Computed values

A surface Ru atom (bonded to 9 Ru, and to As of the adsorbate; 0.1 Å above the adsorbate-free surface's top heavy atom) beside intact adsorbed AsH3 on bare Ru(0001) surface (coverage 0.99 per nm²) was studied in RPBE ΔSCF on r²SCAN+rVV10 geometries (remark: its lab check passed, but had no case like this; at best metastable, as a reacted form is lower), where its Ru 3d5/2 binding energy (referenced to the Fermi level, calibrated to one measured line) equals 279.73 eV and its ΔBE(Ru 3d5/2) vs. the substrate peak equals -0.26 eV.

A surface Ru atom (bonded to H, 6 Al and 4 Ru, and to C of the adsorbate; 0.1 Å above the adsorbate-free surface's top heavy atom; one of 2 alike) beside reacted InMe3 (split into CH3In (on Al and Ru) and 2 × CH3 (on Al and Ru)) on bare RuAl(110) (coverage 1.00 per nm²) was studied in RPBE ΔSCF on r²SCAN+rVV10 geometries (remark: its lab check passed, but had no case like this; its calibration, in a metal, may not carry over; other products may be lower), where its Ru 3d5/2 binding energy (referenced to the Fermi level, calibrated to one measured line) equals 278.81 eV.